Task: estimate the DFT (PBEsol) result for a cluster of 2 rhenium atoms on a silanized, (101)-oriented α-cristobalite SiO$_{2}$ substrate with 2.4 trimethylsilyloxy and 2.4 OH groups per square nanometre (lowest-energy geometry found, no chemical reaction with the support) (remark: the same calculation in r2SCAN+rVV10 missed its lab check; may include a change of the surface itself; an atom lies within the surface; rests on an intact structure that is metastable against reacting with the surface).
Answer: formation energy per atom with respect to bulk metal 5.84 eV and per-atom atomization energy of the supported cluster, to free atoms and the bare surface 2.94 eV